Q: What does LAK on r2SCAN geometries give for an O atom (bonded to 1 In and 3 Zn at 1.93 to 2.19 Å) in low-density a-InGaZnO4 (ρ = 4.75 g/cm³) (defect-free, melt-quenched sample 3) (remark: such values missed their lab check; a learned potential made the glass)?
A: The NQCC C_Q for ¹⁷O is -2.40 MHz.